crystal, symmetry, case, functional, remark, result
rhombohedral CoAgCu2, R3m, -, EAM (force field), -, softest optical mode frequency at q = 0 (negative if unstable) 59.81 cm-1
trigonal Hf3V2S10, P-3m1, -, PBE+D3(BJ), doubtful, magnetic moment per atom 0.14 μB/atom
tetragonal Al2PAs, P-4m2, "+2% uniaxial strain along [110], other dimensions held", DFT (PBEsol), -, "strain energy 3.066 meV atom⁻¹; σ (uniaxial, tension positive) 2.328 GPa"
orthorhombic HfZr2TiO8, Amm2, -, DFT (r2SCAN), doubtful, effective mass of electrons 2.68 mₑ
monoclinic Au4O3S3, C2, +2% biaxial strain in the (001) plane, DFT-LDA, -, atomic volume 16.6 Å³ per atom
trigonal Cd2HgZnS4, P3m1, -, DFT (r2SCAN), -, hole eff. mass (directional harmonic avg.) 0.349 mₑ
trigonal CuInSe2, P3m1, -, DFT (PBE), -, softest optical mode frequency at q = 0 (negative if unstable) 35.25 cm-1
trigonal VSiCSn, P3m1, -, PET-OMat-S (machine-learned potential), -, enthalpy of formation 0.75 eV/atom
PbCaTi2O6, I-42m, on the lattice of PbCaHf2O6, DFT (r2SCAN), -, average nearest-neighbor distance 2.167 angstrom; mean bond length between the Ti site and its 6 nearest neighbours 2.039 angstrom
TiSiN, I41md, -, MACE-MPA-0 (machine-learned potential), without LO-TO splitting, highest optical phonon frequency at Γ 512 cm-1
rhombohedral ScAlN2, R-3m, +1% biaxial strain in the (10-10) plane, DFT (PBE), doubtful: it includes the strain energy of another functional's geometry, strain energy -2.761 meV atom⁻¹
trigonal GeSiO4, P321, +1% biaxial strain in the (0001) plane, DFT (PBEsol), -, strain energy 0.546 meV atom⁻¹; average of the two in-plane principal stresses (tension taken as positive) 0.616 GPa